compound	space group	functional	remark	formation energy [eV/atom]	experiment
Zr2MoC2	P-6m2	HSE	doubtful: it includes the strain energy of another functional's geometry	-0.55	-
PbCd2SiP4	I-42m	GAM	doubtful: it includes the strain energy of another functional's geometry	0.11	-
SrRh2S6	P-31m	r2SCAN+SOC	-	-0.63	-
AlNi3Y2Ge4	P-4m2	HSE	-	-0.75	-
CoRuW	P63/mmc	GGA-PBEsol	-	-0.04	-
GaScY2N4	Pmmm	vdW-DF-C09	doubtful: it includes the strain energy of another functional's geometry	-1.69	-
Ag2KPO4	I-42m	MACE-MPA-0 (machine-learned potential)	-	-1.60	-
AgSbSe2 (silver antimony diselenide)	R-3m	HSE	doubtful: it includes the strain energy of another functional's geometry	-0.19	AgSbSe2 (Fm-3m): formation enthalpy -91 kJ/mol, or -0.236 eV/atom (298 K, EMF)
RuTi7	I4/mmm	GGA-PBEsol	-	-0.13	-
In8P2As4BiSb	I-42m	r²SCAN	-	-0.30	-
VTa2HfO8	C222	SCAN	doubtful: it includes the strain energy of another functional's geometry	-3.16	-
Al2In2NAs3	P3m1	SCAN	doubtful: it includes the strain energy of another functional's geometry	-0.19	-
Zn2MgSeTe2	P3m1	PET-OMAD-S (machine-learned potential)	-	-0.59	-
PbZr3O	Cmcm	SevenNet-0 (machine-learned potential)	-	-1.11	-
SrBa2As2	P-3m1	RPA@r2SCAN	-	-1.23	-
In5Sb3S3	Pmm2	WC	doubtful: it includes the strain energy of another functional's geometry	-0.24	-
Ga2InPd2RuMg3	Amm2	BEEF-vdW	-	-0.41	-
Sr2Ti3O8	C2/m	TPSS	-	-3.16	-
NbCrBi3O9	P21	PBE+U	-	-2.10	-
MoZnN2	P-3m1	GGA-PBEsol	-	-0.11	-
Ni3PtSiGe	P-6m2	PET-OMat-S (machine-learned potential)	-	-0.30	-
Ge3Sn4C5	P3m1	OFR2	doubtful: it includes the strain energy of another functional's geometry	0.79	-
Ga2Tl2SeTe3	Fmm2	optB88-vdW	doubtful: it includes the strain energy of another functional's geometry	-0.40	-
ZnLiKTe2	I-4m2	r²SCAN	-	-1.00	-